PBE gives a (11-20)-oriented surface of CdSnTe<sub>2</sub> (space group R-3m, #166) (slab thickness = 8.9 Å) a surface energy γ of 0.2 J m⁻². PET-MAD-S 1.6 (machine-learned potential) gives the (11-20) surface of InGaAsP (space group P3m1) (4.1 Å film) a surface energy γ of 0.5 J m⁻². rigid-ion Morse (force field) gives a (11-20)-oriented surface of MgZrO<sub>3</sub> (space group R3c, #161) (slab thickness = 8.0 Å) a surface energy γ of 2.2 J m⁻². PBEsol predicts that a (10-10)-oriented surface of Li<sub>2</sub>HCl (space group R-3m, #166) (slab thickness = 3.8 Å) has a surface energy γ of 0.3 J m⁻². PBEsol predicts that a (001)-oriented surface of anatase HfO<sub>2</sub> (space group I4<sub>1</sub>/amd, #141) (slab thickness = 13.2 Å) (remark: doubtful: it includes the strain energy of another functional's geometry) has a surface energy γ of 1.4 J m⁻². PBEsol gives a (100)-oriented surface of LaNi<sub>2</sub>P<sub>2</sub> (space group I4/mmm, #139) (slab thickness = 4.0 Å) a surface energy γ of 1.5 J m⁻². MACE-MPA-0 (machine-learned potential) predicts that a (001)-oriented surface of NaScSi<sub>2</sub>O<sub>6</sub> (space group C2/c, #15) (slab thickness = 5.1 Å) has a surface energy γ of 1.3 J m⁻². PBE predicts that a (010)-oriented surface of Ni<sub>2</sub>GeSi (space group Pmc2<sub>1</sub>, #26) (slab thickness = 5.6 Å) (remark: doubtful: it includes the strain energy of another functional's geometry) has a surface energy γ of 2.0 J m⁻².